Calculated properties

Mn2Ag13Bi6O18 (R3m) (far pair) was studied in r²SCAN (remark: doubtful: it includes the strain energy of another functional's geometry), where its energy change ΔE on forming the pair from isolated defects equals 1.307 eV.

Within r²SCAN, Cd3 Hg1 S3 Se1 (Amm2, no. 38) is found to have an effective mass of electrons of 0.09 m_e.